Calculated properties

r2SCAN+rVV10 gives KInH (space group R-3m) an interband ε_2 at 3 eV of 5.9 and an interband ε_2 at 5 eV of 7.0.
r²SCAN predicts that Hf5NiSb3 (space group P63/mcm) has an interband ε_2 at 3 eV of 14 and an interband ε_2 at 5 eV of 12.
r2SCAN+rVV10 predicts that monoclinic AgTeCl (space group No. 12) has an interband ε_2 at 3 eV of 2.1 and an interband ε_2 at 5 eV of 3.1.
r²SCAN gives rhombohedral Sc4Rh2Pt (space group No. 166) an interband ε_2 at 0.5 eV of 24, an interband ε_2 at 0.75 eV of 25, an interband ε_2 at 1 eV of 33, an interband ε_2 at 1.25 eV of 32, an interband ε_2 at 1.5 eV of 26 and an interband ε_2 at 2 eV of 20.